{"formula": "In22MnSiAs8Se24 (001) surface", "sg": "Cm", "xc": "r2SCAN+rVV10", "remark": "may be polar", "surface energy [J m⁻²]": 0.56}
{"formula": "GaCdSbTe", "sg": "R3m", "xc": "r2SCAN+rVV10", "net magnetic moment μ [Bohr magnetons per atom]": 0.00}
{"formula": "Ni7Co12Li2", "sg": "P3m1", "xc": "DFT-r2SCAN", "remark": "the magnetic order is undecided", "largest site-resolved magnetic moment [Bohr magnetons]": 1.93, "spontaneous magnetization [T]": 1.34, "spin polarization ratio at the Fermi energy (absolute value) [%]": 58, "energy gain of the FM state over the most stable alternative spin configuration [meV per magnetic atom]": 0.0}
{"formula": "MoO3 (molybdic oxide)", "sg": "P212121", "case": "(001) surface, on: anion", "xc": "DFT-r2SCAN", "adsorption energy of atomic hydrogen on a surface anion [eV]": -0.75}
{"formula": "Ca8Mn15BeP16", "sg": "P1", "xc": "DFT-r2SCAN", "formation energy from the elements [eV atom⁻¹]": -0.97}
{"formula": "Be12Cu3Pt2Ge", "sg": "Imm2", "xc": "DFT-r2SCAN", "formation energy from the elements [eV atom⁻¹]": -0.27}
{"formula": "CoTc3", "sg": "P63/mmc", "xc": "OFR2", "crystal density [g cm⁻³]": 11.27, "N(EF) [per eV per atom]": 1.09}
{"formula": "Pb3Pd5 (33-1) surface", "sg": "C2/c", "xc": "DFT-r2SCAN", "surface energy [J m⁻²]": 0.86}
{"formula": "Ruddlesden-Popper Hf2Sr3O7", "sg": "Cmc21", "xc": "DFT-r2SCAN", "volume per atom [Å^3/atom]": 14.6}
{"formula": "Gd3La", "sg": "P63/mmc", "xc": "r2SCAN+rVV10", "shear modulus G [GPa]": 22, "tensile modulus [GPa]": 54}
{"formula": "Hf3As2 (100) surface", "sg": "Pnma", "xc": "DFT-r2SCAN", "WF [eV]": 4.02}
{"formula": "CeTh7O16", "sg": "Fm-3m", "xc": "DFT-r2SCAN", "bulk modulus B0 [GPa]": 198}